DFT results

[DFT-r2SCAN] extra cesium atom in porous organosilicate glass (SiCOH) with a 2:3 methyl-to-Si ratio, defect charge +1, energetically preferred site of each cell, arithmetic mean over cells (remark: this method missed its lab check; the glass is a bond-switching model): distance from Cs to its nearest atom = 3.11 Å